Computed values

Within LDA, NbN (space group Fm-3m) is found to have a density of 8.585 g/cc, an avg. NN distance r<sub>NN</sub> of 2.179 angstrom, a lattice parameter a of 4.357 angstrom and a Nb-site bond length averaged over the 6 nearest neighbours of 2.179 angstrom. In experiments on NbN (Fm-3m), the density is 8.47 g/cm³ (fcc) and a = 4.4 Å (fcc). MnPdF4 (space group Cmmm) (spins alternating (001) planes) was studied in PBEsol, where its density equals 4.998 g/cc and its avg. NN distance r<sub>NN</sub> equals 1.953 angstrom. Within r2SCAN, rock salt niobium carbide (space group #225) is found to have a density of 7.745 g/cc, an avg. NN distance r<sub>NN</sub> of 2.240 angstrom, a lattice parameter a of 4.481 angstrom and a Nb-site bond length averaged over the 6 nearest neighbours of 2.240 angstrom. Experiment gives it a density of 7.85 g/cm³ (face-centred cubic) and a = 4.47 Å (fcc, 298 K). rhombohedral NaNbO<sub>3</sub> (sodium niobate) (space group #160) was studied in PBEsol, where its density equals 4.408 g/cc, its avg. NN distance r<sub>NN</sub> equals 2.024 angstrom, its lattice parameter a equals 5.576 angstrom, its c lattice constant equals 6.878 angstrom and its Na-site bond length averaged over the 12 nearest neighbours equals 2.804 angstrom. In the lab, NaNbO3 (orthorhombic, Pbcm) shows a density of 4.55 g/cm³. trigonal CN<sub>2</sub>Ti<sub>2</sub>W (space group #156) was studied in PBEsol, where its density equals 9.134 g/cc, its avg. NN distance r<sub>NN</sub> equals 2.114 angstrom, its lattice parameter a equals 3.005 angstrom, its c lattice constant equals 7.428 angstrom and its W-site bond length averaged over the 6 nearest neighbours equals 2.160 angstrom. rhombohedral Ge<sub>3</sub>Sn (space group #160) was studied in LDA, where its density equals 5.588 g/cc, its avg. NN distance r<sub>NN</sub> equals 2.486 angstrom, its lattice parameter a equals 4.133 angstrom, its c lattice constant equals 20.28 angstrom and its Sn-site bond length averaged over the 4 nearest neighbours equals 2.581 angstrom. Within PBEsol, orthorhombic copper zinc oxide (CuZn<sub>7</sub>O<sub>8</sub>) (space group #38) is found to have a density of 5.757 g/cc, an avg. NN distance r<sub>NN</sub> of 1.957 angstrom, a lattice parameter a of 3.213 angstrom, a cell length b of 12.87 angstrom, a c lattice constant of 9.056 angstrom and a Cu-site bond length averaged over the 4 nearest neighbours of 1.962 angstrom. trigonal magnesium cadmium selenide (MgCdSe<sub>2</sub>) (space group #156) was studied in PBE, where its density equals 4.314 g/cc, its avg. NN distance r<sub>NN</sub> equals 2.622 angstrom, its lattice parameter a equals 4.321 angstrom, its c lattice constant equals 7.013 angstrom and its Mg-site bond length averaged over the 4 nearest neighbours equals 2.610 angstrom. LaInO3 (space group Imma) was studied in PBEsol, where its density equals 7.150 g/cc, its avg. NN distance r<sub>NN</sub> equals 2.187 angstrom, its lattice parameter a equals 5.795 angstrom, its cell length b equals 8.349 angstrom, its c lattice constant equals 5.794 angstrom and its shortest In nearest-neighbor distance equals 2.137 angstrom. Within PBEsol, Au2In6Pb (space group P-3m1) is found to have a density of 9.228 g/cc, an avg. NN distance r<sub>NN</sub> of 2.881 angstrom, a lattice parameter a of 4.667 angstrom, a c lattice constant of 24.61 angstrom and a Pb-site bond length averaged over the 8 nearest neighbours of 3.155 angstrom. Within rev-vdW-DF2, hexagonal S<sub>2</sub>Te<sub>2</sub>VW (space group #187) is found to have a density of 7.292 g/cc, an avg. NN distance r<sub>NN</sub> of 2.559 angstrom, a lattice parameter a of 3.300 angstrom, a c lattice constant of 13.38 angstrom and a V-site bond length averaged over the 6 nearest neighbours of 2.671 angstrom. Within LDA, hexagonal Ni (nickel) (space group #194) is found to have a density of 9.705 g/cc, an avg. NN distance r<sub>NN</sub> of 2.419 angstrom, a lattice parameter a of 2.419 angstrom, a c lattice constant of 7.930 angstrom and a Ni-site bond length averaged over the 12 nearest neighbours of 2.422 angstrom. As measured, Ni (α) has a density of 8.9 g/cm³ (293 K). Within r2SCAN, cubic LaPtSn intermetallic (space group #216) is found to have a density of 9.295 g/cc, an avg. NN distance r<sub>NN</sub> of 2.973 angstrom, a lattice parameter a of 6.865 angstrom and a La-site bond length averaged over the 4 nearest neighbours of 2.973 angstrom. monoclinic AlAsInP (space group #6) was studied in PBEsol, where its density equals 4.279 g/cc, its avg. NN distance r<sub>NN</sub> equals 2.447 angstrom, its lattice parameter a equals 7.067 angstrom, its cell length b equals 4.080 angstrom, its c lattice constant equals 7.071 angstrom and its lattice parameter β (conventional cell) equals 109.5 deg. Within PBEsol, cubic AgWK2F6 (space group Fm-3m, cubic) is found to have a density of 4.623 g/cc, an avg. NN distance r<sub>NN</sub> of 2.285 angstrom, a lattice parameter a of 8.859 angstrom and a F-site bond length averaged over the 2 nearest neighbours of 2.215 angstrom. Y5InN6 (space group C2/m) was studied in PBEsol, where its density equals 6.335 g/cc, its avg. NN distance r<sub>NN</sub> equals 2.387 angstrom, its lattice parameter a equals 5.916 angstrom, its cell length b equals 10.23 angstrom, its c lattice constant equals 5.913 angstrom and its lattice parameter β (conventional cell) equals 109.6 deg. cubic perovskite PbSnO3 (space group Pm-3m) was studied in r2SCAN, where its density equals 9.136 g/cc, its avg. NN distance r<sub>NN</sub> equals 2.209 angstrom, its lattice parameter a equals 4.081 angstrom and its Sn-site bond length averaged over the 6 nearest neighbours equals 2.040 angstrom. Measurements on PbSnO3 (phase not stated) find a density of 8.1 g/cm³. Within PBEsol, rhombohedral RuCu intermetallic (space group #166) is found to have a density of 10.83 g/cc, an avg. NN distance r<sub>NN</sub> of 2.612 angstrom, a lattice parameter a of 2.612 angstrom, a c lattice constant of 12.81 angstrom and a Ru-site bond length averaged over the 12 nearest neighbours of 2.613 angstrom. Within PBEsol, tetragonal lead zirconium titanium oxide (Pb<sub>3</sub>ZrTi<sub>2</sub>O<sub>9</sub>) (space group #123) is found to have a density of 8.220 g/cc, an avg. NN distance r<sub>NN</sub> of 2.128 angstrom, a lattice parameter a of 4.017 angstrom, a c lattice constant of 11.93 angstrom and a Zr-site bond length averaged over the 6 nearest neighbours of 2.046 angstrom. SnPbSi (space group Pm) was studied in PBE, where its density equals 6.009 g/cc, its avg. NN distance r<sub>NN</sub> equals 2.648 angstrom, its lattice parameter a equals 6.476 angstrom, its cell length b equals 4.485 angstrom, its c lattice constant equals 13.47 angstrom and its lattice parameter β (conventional cell) equals 90.18 deg. Within LDA, ScBiAl2O6 (space group P4/mmm) is found to have a density of 6.867 g/cc, an avg. NN distance r<sub>NN</sub> of 1.963 angstrom, a lattice parameter a of 3.653 angstrom, a c lattice constant of 7.319 angstrom and a Sc-site bond length averaged over the 12 nearest neighbours of 2.545 angstrom. tetragonal RhCuAl<sub>2</sub> intermetallic (space group #123) was studied in PBEsol, where its density equals 7.011 g/cc, its avg. NN distance r<sub>NN</sub> equals 2.568 angstrom, its lattice parameter a equals 2.963 angstrom, its c lattice constant equals 5.945 angstrom and its Rh-site bond length averaged over the 8 nearest neighbours equals 2.571 angstrom. rhombohedral BCd<sub>2</sub>F<sub>2</sub>O<sub>3</sub>Rb (space group #155) was studied in PBE, where its density equals 3.457 g/cc, its avg. NN distance r<sub>NN</sub> equals 1.911 angstrom, its lattice parameter a equals 5.246 angstrom, its c lattice constant equals 24.62 angstrom and its Cd-site bond length averaged over the 4 nearest neighbours equals 2.175 angstrom. Within PBE, hexagonal sodium lithium niobium oxide (Na<sub>2</sub>LiNbO<sub>4</sub>) (space group #187) is found to have a density of 3.355 g/cc, an avg. NN distance r<sub>NN</sub> of 2.048 angstrom, a lattice parameter a of 3.514 angstrom, a c lattice constant of 9.707 angstrom and a Li-site bond length averaged over the 3 nearest neighbours of 2.029 angstrom.